Compound; Symmetry; Theory; Bulk modulus [GPa]
CdZnO2; P-4m2; r2SCAN; 127
Ti2Nb7S14; Cmcm; r2SCAN; 87